[HSE] monoclinic O₂Zr (P2₁/c, monoclinic), Ga_Zr-N_O complex, charge +1, spin 1/2, on the O site with 3 Zr at a mean 2.09 Å, about C1 symmetry, nucleus: Zr with 6 O at 2.03 to 2.30 Å and 1 N at 2.23 Å, 2.23 Å from the atom with the most spin (remark: this charge is never the stable one; the isotropic part is numerically unsure by about 3 MHz; the isotropic part lacks core polarization): ⁹¹Zr principal hyperfine coupling constant of smallest magnitude = 6.99 MHz, intermediate-magnitude principal value of the ⁹¹Zr hyperfine tensor = 7.36 MHz, largest-magnitude principal value of the ⁹¹Zr hyperfine tensor = 8.67 MHz